DFT results

## Σ3(111) grain boundary in Mo with O in hole 1 and S in hole 3 and its roomy atom taken out
PET-MAD (a learned potential) results
segregation energy per defect: -2.19 eV
boundary energy: -1.84 J/m²
excess volume: 1.82 Å

## (10-15) grain boundary in ruthenium with oxygen occupying interstice 1 and replacing the host atoms at the spacious and compressed sites
PET-MAD (a learned potential) results
segregation energy per defect: -1.66 eV
boundary energy: -0.704 J/m²
excess volume: 0.918 Å

## a Σ7 twist (0001) grain boundary in Ru with S in hole 1 and S in hole 2 and S for its roomy atom and S for its tight atom
PET-MAD (a learned potential) results
segregation energy per defect: -0.539 eV
boundary energy: 0.314 J/m²
excess volume: 1.31 Å

## Mo Σ11(332) grain boundary with S substituted at the tight site
PET-MAD (a learned potential) results
segregation energy per defect: -1.82 eV
boundary energy: 0.534 J/m²
excess volume: 0.640 Å

## Mo Σ5(310) GB + C_i (site 1) + S_Mo (loose site)
PET-MAD (a learned potential) results
segregation energy per defect: -1.40 eV
excess volume: 1.13 Å

## Σ17(410) GB of Cu with its spacious and compact Cu sites both vacant
PET-MAD (a learned potential, grain ang: 18, relaxed ang: 14) results
segregation energy per defect: -0.335 eV
boundary energy: 2.00 J/m²
excess volume: 0.829 Å

## a Σ11(113) grain boundary in Cu with S for its tight atom
r2SCAN (VASP, on a learned potential's structure, coarse mesh) results
segregation energy per defect: -0.141 eV

## O-doped Cu Σ17(223) grain boundary (spacious substitutional site)
PET-MAD (a learned potential) results
segregation energy per defect: -0.568 eV
boundary energy: 0.367 J/m²
excess volume: 0.520 Å

## a Σ11(332) grain boundary in Cu with C in hole 1 and C for its roomy atom, in a 2-fold cell
PET-MAD (a learned potential) results
segregation energy per defect: -0.809 eV
boundary energy: 0.336 J/m²
excess volume: 0.506 Å

## Rh Σ11(113) grain boundary with B substituted at the tight site
r2SCAN results
segregation energy per defect: -0.39 eV
boundary energy: -0.0194 J/m²
excess volume: 0.659 Å

## 2-fold supercell of the (11-21) grain boundary in ruthenium containing a monovacancy at the compressed site
PET-MAD (a learned potential) results
segregation energy per defect: 0.0342 eV
boundary energy: 1.56 J/m²
excess volume: 0.277 Å

## Σ17(410) grain boundary in Mo with C at interstitial site 1
PET-MAD (a learned potential) results
segregation energy per defect: -2.04 eV
boundary energy: 1.05 J/m²
excess volume: 0.253 Å

## a (10-13) grain boundary in Ru with C in hole 1
r2SCAN (VASP, on a learned potential's structure, mesh ang: 32) results
segregation energy per defect: -1.14 eV

## Mo Σ5(310) GB + Si_i (site 1) + Cl_Mo (loose site)
PET-MAD (a learned potential) results
segregation energy per defect: -1.15 eV
boundary energy: -0.714 J/m²
excess volume: 1.97 Å

## O-doped Mo Σ11(332) grain boundary (substitution at the loose site)
PET-MAD (a learned potential) results
segregation energy per defect: -0.799 eV
excess volume: 0.935 Å

## Σ13(134) boundary in iridium with hydrogen occupying interstices 2 and 3 and with sulfur and silicon replacing the host atoms at the loose and tight sites respectively
PET-MAD (a learned potential, grain ang: 15, relaxed ang: 11) results
segregation energy per defect: -0.764 eV
boundary energy: 0.4 J/m²
excess volume: 1.19 Å